Simulation summary

With rev-vdW-DF2, we obtain for solid Zn(C8H14NO)2 (C8H14NO has SMILES CCCN=C(C)C=C(C)[O-]) (molecular crystal, space group C2, 2 formula units per primitive cell) (remark: this method missed its lab check on differences between like compounds; this functional's sublimation energies depend on the pseudopotentials) a vibrationless sublimation energy Δ_subE at 0 K of 146.5 kJ/mol, a ΔH_subl at 298 K (est., static energy less 2RT) of 141.5 kJ/mol, a cohesive energy of the crystal relative to unrelaxed molecules of 154.0 kJ/mol and a single-molecule energy change on optimisation in vacuo from the solid-state geometry of -7.6 kJ/mol.
Calculations on solid Ir(C8H8)(C5H5) (C8H8 has SMILES C1=CC=CC=CC=C1) (molecular crystal, space group P21/c, 4 formula units per primitive cell, hypothetical packing copied from the Co analogue) with r2SCAN-D4//rev-vdW-DF2 (remark: the same calculation in rev-vdW-DF2 missed its lab check on differences between like compounds) yield a vibrationless sublimation energy Δ_subE at 0 K of 96.3 kJ/mol, a ΔH_subl at 298 K (est., static energy less 2RT) of 91.4 kJ/mol and a static sublimation energy (D4 dispersion term only) of 61.7 kJ/mol.
Calculations on the sublimation 1/2 Ga2(C8H15N2)2(Me)4(s) → GaC10H21N2(g) (C8H15N2 has SMILES CC(C)(C)N=C1CCC[N-]1) (molecular crystal, space group P21/c, 4 formula units per primitive cell, hypothetical packing copied from the Al analogue) with r2SCAN+rVV10//rev-vdW-DF2 (remark: the same calculation in rev-vdW-DF2 missed its lab check on differences between like compounds) yield a vibrationless sublimation energy Δ_subE at 0 K of 120.1 kJ/mol and a ΔH_subl at 298 K (est., static energy less 2RT) of 115.2 kJ/mol.
Calculations on solid Mo(dmamp)2(NtBu)2 (molecular crystal, space group P-1, 2 formula units per primitive cell, hypothetical packing copied from the W analogue) with r2SCAN+rVV10//rev-vdW-DF2 (remark: the same calculation in rev-vdW-DF2 missed its lab check on differences between like compounds) yield a vibrationless sublimation energy Δ_subE at 0 K of 134.3 kJ/mol and a ΔH_subl at 298 K (est., static energy less 2RT) of 129.3 kJ/mol.
Calculations on Mo₂O₂Cl₈ sublimation (molecular crystal, space group P-1, 1 formula unit per primitive cell) with rev-vdW-DF2 (remark: this method missed its lab check on differences between like compounds; this functional's sublimation energies depend on the pseudopotentials) yield a vibrationless sublimation energy Δ_subE at 0 K of 113.5 kJ/mol, a latent heat of sublimation at 298 K of 108.6 kJ/mol, a cohesive energy of the crystal relative to unrelaxed molecules of 113.9 kJ/mol and a single-molecule energy change on optimisation in vacuo from the solid-state geometry of -0.4 kJ/mol.
With r2SCAN+rVV10//rev-vdW-DF2, we obtain for solid C8H22Cl2Ge3N2 (SMILES [CH3][Ge]([CH3])([CH3])[N]1CC[N]([Ge]([CH3])([CH3])[CH3])[Ge]1([Cl])[Cl]) (molecular crystal, space group Pbcn, 4 formula units per primitive cell, hypothetical packing copied from the Si analogue) (remark: the same calculation in rev-vdW-DF2 missed its lab check on differences between like compounds) a vibrationless sublimation energy Δ_subE at 0 K of 107.3 kJ/mol and a ΔH_subl at 298 K (est., static energy less 2RT) of 102.3 kJ/mol.
With PBE0-D4//rev-vdW-DF2, we obtain for the sublimation Zn2(C9H18NS2)4(s) → Zn2(C9H18NS2)4(g) (C9H18NS2 has SMILES CCCCN(CCCC)C(=S)[S-]) (molecular crystal, space group P21/c, 4 formula units per primitive cell, an ordered model of a disordered crystal) (remark: the same calculation in rev-vdW-DF2 missed its lab check on differences between like compounds) a vibrationless sublimation energy Δ_subE at 0 K of 277.4 kJ/mol, a ΔH_subl at 298 K (est., static energy less 2RT) of 272.5 kJ/mol and a static sublimation energy (D4 dispersion term only) of 282.8 kJ/mol.
Calculations on solid Zr(thd)3(NO3) (molecular crystal, space group P-1, 2 formula units per primitive cell, hypothetical packing copied from the Hf analogue, an ordered model of a disordered crystal) with r2SCAN-D4//rev-vdW-DF2 (remark: the same calculation in rev-vdW-DF2 missed its lab check on differences between like compounds) yield a vibrationless sublimation energy Δ_subE at 0 K of 146.6 kJ/mol, a ΔH_subl at 298 K (est., static energy less 2RT) of 141.6 kJ/mol and a static sublimation energy (D4 dispersion term only) of 108.9 kJ/mol.
Calculations on the GeF₄ crystal (molecular crystal, space group I-43m, 1 formula unit per primitive cell) with rev-vdW-DF2 (remark: this method missed its lab check on differences between like compounds; this functional's sublimation energies depend on the pseudopotentials) yield a vibrationless sublimation energy Δ_subE at 0 K of 35.8 kJ/mol, a latent heat of sublimation at 298 K of 30.8 kJ/mol, a cohesive energy of the crystal relative to unrelaxed molecules of 35.8 kJ/mol and a single-molecule energy change on optimisation in vacuo from the solid-state geometry of 0.0 kJ/mol.
With PBE0-D4//rev-vdW-DF2, we obtain for solid Mo(C5H4tBu)2Cl2 (molecular crystal, space group P21) (remark: the same calculation in rev-vdW-DF2 missed its lab check on differences between like compounds) a vibrationless sublimation energy Δ_subE at 0 K of 147.0 kJ/mol, a latent heat of sublimation at 298 K of 141.2 kJ/mol and a static sublimation energy (D4 dispersion term only) of 123.8 kJ/mol.
Calculations on solid Al(CH2SiMe3)3 (CH2SiMe3 has SMILES C[Si](C)(C)[CH2-]) (molecular crystal, space group P-1, 2 formula units per primitive cell, hypothetical packing copied from the In analogue) with PBE0-D4//rev-vdW-DF2 (remark: the same calculation in rev-vdW-DF2 missed its lab check on differences between like compounds) yield a vibrationless sublimation energy Δ_subE at 0 K of 114.7 kJ/mol, a ΔH_subl at 298 K (est., static energy less 2RT) of 109.7 kJ/mol and a static sublimation energy (D4 dispersion term only) of 136.0 kJ/mol.
Calculations on solid Ti(C4H10Se)2Cl4 (C4H10Se has SMILES CC[Se]CC) (molecular crystal, space group P21/c, 4 formula units per primitive cell) with r2SCAN-D4//rev-vdW-DF2 (remark: the same calculation in rev-vdW-DF2 missed its lab check on differences between like compounds) yield a vibrationless sublimation energy Δ_subE at 0 K of 118.2 kJ/mol, a ΔH_subl at 298 K (est., static energy less 2RT) of 113.2 kJ/mol and a static sublimation energy (D4 dispersion term only) of 68.4 kJ/mol.